Calculated properties

formula	space group	system	method	remark	magnetic moment per atom [μB per atom]
monoclinic MnOsSi2	P21	at 3 GPa	mTASK	-	0.75
orthorhombic FeRhPtNi	Pmmm	-	WC	-	1.18
CeBiTe	P4/nmm	on the lattice of LaBiTe	GGA-PBEsol	-	0.28
rhombohedral strontium manganite	R-3c	ferromagnetic order	r2SCAN+SOC	-	0.60
trigonal BaMoPO6	P312	-	SCAN	-	0.11
MnFe2Al4	R-3m	at 5 GPa	GGA-PBEsol	doubtful	0.00
monoclinic In2VF6	C2/m	AFM, alternating (110) planes	PBE0	-	0.00
D019 Ni3In	-	+4.5% (0001) biaxial strain	HSE06 hybrid DFT	-	0.46
HfZrTiVS8	P2/m	on the lattice of HfZrTiSnS8	rev-vdW-DF2	-	0.08
tetragonal YMn2C2	I4/mmm	AFM, alternating (100) planes	TASK	-	0.00
cubic FeCo2Pb	Fm-3m	-	SCAN	-	1.50
tetragonal W2Co3Al	P4/mmm	lattice fixed to that of Ti2Co3Al	DFT-LDA	-	0.32